Relaxed structures from a DFT study of one impact of a neutral 50 eV Ar atom on bare Si0.5Ge0.5(100), with buckled dimers (p(2×2)); on a line that passes 0.66 Å from Si 3.0 Å below the top and 1.91 Å from Si 1.8 Å below the top

They can include metastable forms, forms that only their symmetry keeps from distorting, and reference structures, such as a clean host or a free molecule. Many lattices were held, and may come from another functional. Learned potentials proposed many of the starting structures, and made any amorphous part.

A slab after an impact (56 Ge, 32 H and 56 Si atoms), relaxed in r2SCAN with the first 64 atoms held:
144
Lattice="11.0667 11.0667 0 -11.0667 11.0667 0 0 0 23.5" pbc="T T F"
H -0.809 1.954 2.036
H 0.807 3.582 2.037
H -3.584 4.721 2.046
H 1.93 4.685 2.029
H -1.934 6.326 2.044
H 3.584 6.371 2
H -6.343 7.488 2.036
H -0.83 7.505 2.044
H 4.724 7.489 2.036
H -4.725 9.119 2.042
H 0.831 9.102 2.049
H 6.342 9.119 2.042
H -9.139 10.234 2.016
H -3.599 10.225 2.018
H 1.928 10.234 2.016
H 7.467 10.225 2.018
H -7.469 11.909 2.015
H -1.946 11.907 2.006
H 3.598 11.909 2.015
H 9.121 11.907 2.006
H -6.363 12.983 2.021
H -0.809 13.021 2.036
H 4.704 12.983 2.021
H 0.807 14.649 2.037
H -4.695 14.666 2.016
H 6.372 14.666 2.016
H -3.584 15.788 2.046
H 1.93 15.752 2.029
H -1.934 17.393 2.044
H 3.584 17.437 2
H -0.83 18.571 2.044
H 0.831 20.168 2.049
Si 0 2.767 2.959
Si -2.767 5.533 2.959
Ge 2.767 5.533 2.959
Si -5.533 8.3 2.959
Si 0 8.3 2.959
Si 5.533 8.3 2.959
Ge -8.3 11.067 2.959
Ge -2.767 11.067 2.959
Ge 2.767 11.067 2.959
Ge 8.3 11.067 2.959
Ge -5.533 13.833 2.959
Si 0 13.833 2.959
Ge 5.533 13.833 2.959
Si -2.767 16.6 2.959
Ge 2.767 16.6 2.959
Si 0 19.367 2.959
Si 1.383 1.383 4.343
Ge -1.383 4.15 4.343
Si 4.15 4.15 4.343
Si -4.15 6.917 4.343
Si 1.383 6.917 4.343
Si 6.917 6.917 4.343
Ge -6.917 9.683 4.343
Ge -1.383 9.683 4.343
Ge 4.15 9.683 4.343
Ge 9.683 9.683 4.343
Ge -4.15 12.45 4.343
Si 1.383 12.45 4.343
Ge 6.917 12.45 4.343
Ge -1.383 15.217 4.343
Si 4.15 15.217 4.343
Si 1.383 17.983 4.343
Si 0.053 16.557 5.641
Si -2.763 19.317 5.618
Si 2.71 2.842 5.671
Si 0.064 5.507 5.686
Si -2.805 8.302 5.719
Ge -11.009 11.052 5.739
Si -5.573 11.093 5.677
Ge -0.03 11.098 5.709
Si 5.524 11.072 5.746
Si 2.776 13.876 5.692
Ge -2.766 2.771 5.823
Ge 2.734 8.308 5.777
Ge -2.732 13.819 5.824
Ge -5.534 16.591 5.755
Ge 5.519 16.6 5.789
Ge 2.795 19.297 5.779
Ge -1.38 17.922 6.932
Ge -1.353 6.872 7.007
Ge 6.911 9.57 7.024
Ge -7.002 12.475 6.98
Si 1.398 15.253 7.037
Si -1.248 1.434 7.111
Si 1.376 4.17 7.138
Ge -4.251 9.715 7.092
Si 1.326 9.74 7.083
Si -4.138 15.208 7.138
Si 1.41 20.69 7.104
Si -4.111 4.218 7.218
Ge 4.125 6.921 7.237
Si -1.344 12.408 7.219
Ge 4.127 12.494 7.155
Ge 4.099 17.914 7.357
Ge 8.672 10.758 8.221
Si 0.582 13.305 8.24
Si 2.225 11.557 8.304
Ge -0.048 8.357 8.437
Si -8.329 11.06 8.367
Si -2.782 16.677 8.355
Ge 0.107 19.135 8.409
Si 0.069 2.765 8.541
Si -2.757 5.65 8.494
Ge -5.596 13.837 8.463
Si 5.551 8.306 8.575
Ge -2.814 11.067 8.62
Ge 5.624 13.836 8.64
Ge 2.68 5.559 8.69
Si -5.533 8.379 8.671
Ge 6.989 11.938 9.452
Ge 1.114 15.366 9.469
Si -3.606 7.459 9.699
Si -1.886 9.159 9.697
Si -6.92 9.928 9.832
Si -9.554 12.454 9.845
Si -4.09 17.995 9.788
Si -1.228 20.539 9.836
Ge -1.415 4.179 9.864
Ge -1.318 15.808 9.984
Ge 4.087 4.09 10.083
Ge 1.301 7.134 10.068
Ge -3.938 12.73 10.088
Si 2.339 10.323 10.229
Ge 1.65 18.085 10.187
Si 4.448 9.422 10.303
Si -10.291 10.407 10.608
Si -6.122 12.011 10.575
Si -4.834 15.969 10.676
Si -0.704 17.933 10.921
Si 6.045 13.484 11.104
Si -0.691 6.325 11.237
Si 5.885 10.982 11.319
Ge -2.672 19.29 11.323
Ge -8.526 9.062 11.531
Ge 8.531 12.084 11.457
Ge -7.943 13.347 11.542
Ge -3.008 14.6 11.538
Ge 2.686 8.493 11.741
Si -2.697 3.35 11.752
Ge -2.379 8.008 11.765
Ge -0.573 4.29 12.404
Ge 7.679 10.183 12.902
